We ran LAK with a full core hole on r2SCAN geometries on an O atom (of a hydroxyl; neighbours Ga at 1.85 Å (which has 4 O), In at 2.35 Å (6 O), In at 2.49 Å (6 O); H at 1.013 Å; 1.01 Å from the defect) at interstitial H (charge +1; as a hydroxyl; nearest metals Ga at 2.4 Å, In at 2.8 Å, Ga at 2.8 Å, In at 3.0 Å and Ga at 3.1 Å) in a-In-Ga-O (cation ratio In:Ga = 1:2) (broadened by 1 eV, energy scale aligned to the experimental peak of ZnO) (remark: such values missed their lab check; a learned potential made the glass) and found that its peak energy of the O K-edge absorption (5th of 5 peaks) is 546.6 eV.
When an O atom (neighbours Ga at 1.88 Å (which has 4 O), In at 2.18 Å (5 O), In at 2.25 Å (4 O), In at 2.34 Å (5 O); 2.6 Å from the defect) at an O vacancy (charge 0; the missing O was bonded to 3 In; nearest metals In at 1.9 Å, In at 2.0 Å, In at 2.6 Å, Ga at 2.7 Å and Ga at 3.2 Å) in amorphous 2:1:3 indium-gallium-zinc oxide (broadened by 1 eV, energy scale aligned to the experimental peak of ZnO) is calculated with r2SCAN with half a core hole (remark: such values missed their lab check; a learned potential made the glass), the peak energy of the O K-edge absorption (5th of 5 peaks) is 545.4 eV.